When ordered Si0.5Ge0.25Sn0.25 (space group Cm) (-1.5% strain along [010], no Poisson relaxation) is calculated with HSE06, the calculated smallest valence-to-conduction band gap at the same k-point is 0.734 eV, the E(ε) − E(0) is 2.438 meV atom⁻¹ and the uniaxial tensile stress (negative in compression) is -2.114 GPa.